Compound, Symmetry, Theory, Remark, Result
AgMgPt₄, F-43m, HISS, doubtful, density of states within about 0.2 eV of the Fermi energy 0.341 states/eV per atom
CoFe₂Ge₈Ni, Immm, OFR2, -, density of states within about 0.4 eV of the Fermi energy 0.329 states/eV per atom; spin polarization near EF 34.07 %; largest local magnetic moment (spin contribution) 0.760 μ_B
AlIn₃Mo₂Sc, Cm, DFT (r2SCAN), -, density 7.514 g/cm^3; mean nearest-neighbor separation 2.746 angstrom; unit-cell parameter a 9.856 angstrom; lattice parameter b 5.548 angstrom; c lattice constant 9.834 angstrom; interaxial angle β in the conventional cell 90.09 °
B₂Nb, P6₃/mmc, DFT (r2SCAN), -, K0 275 GPa